interstitial O at the Σ27 35.4° asymmetric GB (1 -4 1)/(-11 -4 5) in fcc Ir, stability rank 3 (of 123 sites, from the most stable down) by ML interatomic potential, 1.06 solute atoms per nm² of area by DFT (r2SCAN) (remark: not checked against measurements; the solute changed the boundary's structure) => segregation energy relative to the most stable bulk Ir site (negative = bound) -2.33 eV
Zr diffusion along the coincidence-site-lattice interface between Ir(111) and O-terminated α-quartz SiO2(0001), commensurate 13:4 interface supercell, rotated 13.9°, SiO2 strained -0.4%/-0.4% by DFT (r2SCAN) (remark: this method missed its lab check; an idealized interface; metastable, as the host can rebuild around the defect; the defect probably lies lower away from the interface) => segregation energy relative to the most stable site in bulk Ir (negative = favourable) -3.80 eV
Th diffusion along the coincidence interface of Ir(111) with bcc Ta(110), matched at 6:5 surface cells, rotated by 19.5°, Ta strained by 0.8% and -1.3% by DFT-PBEsol (remark: the same calculation in r2SCAN missed its lab check; an idealized interface) => segregation energy relative to the most stable site in bulk Ir (negative = favourable) -0.73 eV
diffusion of O along the Ir(111)–β-Si3N4(0001) coincidence boundary, commensurate 25:3 interface supercell, rotated 30°, Si3N4 strained 3.2%/3.2% by DFT-PBEsol (remark: the same calculation in r2SCAN missed its lab check; an idealized interface; metastable, as the host can rebuild around the defect; some host atoms leave their sites in the lowest form) => segregation energy relative to the most stable site in bulk Ir (negative = favourable) -3.86 eV
Th atom migration along the coincidence-matched Ir(111)/TiN(111) heterointerface with Ti-terminated TiN, commensurate 16:13 interface supercell, rotated 13.9°, TiN strained 0.8%/0.8% by DFT (r2SCAN) (remark: this method missed its lab check; an idealized interface) => segregation energy relative to the most stable site in bulk Ir (negative = favourable) -0.70 eV
interphase-boundary diffusion of H along coincidence-matched Ir(111)/Ta-terminated WC-prototype TaN(0001), commensurate 16:13 interface supercell, rotated 13.9°, TaN strained 2.7%/2.7% by RPBE (remark: the same calculation in r2SCAN missed its lab check; an idealized interface) => segregation energy relative to the most stable site in bulk Ir (negative = favourable) -1.16 eV
P hopping along the coincidence-site interface of Ir(111) with Si-terminated cubic 3C-SiC(111), commensurate 4:3 interface supercell, rotated 30°, SiC strained 1.9%/1.9% by DFT (r2SCAN) (remark: this method missed its lab check; an idealized interface) => segregation energy relative to the most stable site in bulk Ir (negative = favourable) -1.48 eV